{"compound": "Ba10La2Cu3O6N6", "space_group": "Immm", "method": "PBEsol", "net moment [μB/atom]": 0.0}